{"compound": "In-Zn-O in the amorphous phase (In:Zn at. ratio 5:1)", "system": "In atom (bonded to 6 O; 3.83 Å from the defect) at an O vacancy (charge 0; the missing O was bonded to 2 In and 2 Zn; nearest metals In at 1.6 Å, Zn at 1.9 Å, In at 2.2 Å, Zn at 2.7 Å and In at 3.8 Å)", "method": "r2SCAN meta-GGA", "remark": "not checked against measurements; a learned potential made the glass; it may ionize in a larger cell; with the core hole its sign may differ", "initial-state In 1s binding-energy shift (relative to its element's mean in the defect-free film) [eV]": 0.07, "initial-state In 1s binding-energy shift (relative to the same atom without the defect) [eV]": 0.06}
{"compound": "In-Ga-O in the amorphous phase (In:Ga at. ratio 2:1)", "system": "In atom (bonded to 6 O; 2.85 Å from the defect) at interstitial H (charge +1; as a hydroxyl; nearest metals In at 2.5 Å, Ga at 2.6 Å, In at 2.6 Å, Ga at 2.8 Å and In at 2.8 Å)", "method": "r2SCAN meta-GGA", "remark": "not checked against measurements; a learned potential made the glass; without the cell's charged background, about 0.2 eV higher per unit of positive charge; with the core hole its sign may differ", "initial-state In 1s binding-energy shift (relative to its element's mean in the defect-free film) [eV]": 0.24, "initial-state In 1s binding-energy shift (relative to the same atom without the defect) [eV]": 0.10}
{"compound": "amorphous InGaZnO_x (In/Ga/Zn molar ratio 5/1/6)", "system": "In atom (bonded to 5 O; to 6 O without the defect; 3.91 Å from the defect) at interstitial H (charge -1; as a hydroxyl; nearest metals Zn at 2.3 Å, Zn at 2.4 Å, Zn at 2.5 Å, In at 2.5 Å and Zn at 2.8 Å)", "method": "r2SCAN meta-GGA", "remark": "not checked against measurements; a learned potential made the glass; it may ionize in a larger cell; metals trap two of the electrons, and in HSE06 such forms are almost never as stable as charge +1; without the cell's charged background, about 0.2 eV higher per unit of positive charge; with the core hole its sign may differ", "initial-state In 1s binding-energy shift (relative to its element's mean in the defect-free film) [eV]": 0.51, "initial-state In 1s binding-energy shift (relative to the same atom without the defect) [eV]": 0.48}
{"compound": "In-Ga-O in the amorphous phase (In:Ga at. ratio 3:1)", "system": "In atom (neighbours O at 2.10, 2.10, 2.21, 2.27 and 2.50 Å; H at 1.84 Å; nearest metal Ga at 3.10 Å; 1.84 Å from the defect) at interstitial H (charge -1; as H on metal; nearest metals In at 1.8 Å, In at 2.3 Å, Ga at 2.4 Å, Ga at 2.6 Å and Ga at 2.9 Å)", "method": "r2SCAN meta-GGA", "remark": "not checked against measurements; a learned potential made the glass; it may ionize in a larger cell; usually not the lowest form at this charge; without the cell's charged background, about 0.2 eV higher per unit of positive charge; with the core hole its sign may differ", "initial-state In 1s binding-energy shift (relative to its element's mean in the defect-free film) [eV]": -0.38, "initial-state In 1s binding-energy shift (relative to the same atom without the defect) [eV]": -0.17}
{"compound": "amorphous InGaZnO_x (In/Ga/Zn molar ratio 3/2/1)", "system": "In atom (neighbours O at 2.03, 2.07, 2.20 and 2.21 Å; H at 1.86 Å; nearest metal Ga at 3.10 Å; 1.86 Å from the defect) at interstitial H (charge -1; as H on metal; nearest metals In at 1.9 Å, In at 2.2 Å, In at 2.7 Å, In at 2.8 Å and Ga at 2.9 Å)", "method": "r2SCAN meta-GGA", "remark": "not checked against measurements; a learned potential made the glass; usually not the lowest form at this charge; without the cell's charged background, about 0.2 eV higher per unit of positive charge; with the core hole its sign may differ", "initial-state In 1s binding-energy shift (relative to its element's mean in the defect-free film) [eV]": 0.00, "initial-state In 1s binding-energy shift (relative to the same atom without the defect) [eV]": -0.18}
{"compound": "amorphous InGaZnO_x (In/Ga/Zn molar ratio 2/3/1)", "system": "In atom (bonded to 5 O; 3.98 Å from the defect) at an O vacancy (charge 0; the missing O was bonded to 3 In and 1 Ga; nearest metals In at 1.7 Å, In at 2.3 Å, Ga at 2.5 Å, Ga at 2.8 Å and In at 2.8 Å)", "method": "r2SCAN meta-GGA", "remark": "not checked against measurements; a learned potential made the glass; with the core hole its sign may differ", "initial-state In 1s binding-energy shift (relative to its element's mean in the defect-free film) [eV]": 0.14, "initial-state In 1s binding-energy shift (relative to the same atom without the defect) [eV]": -0.10}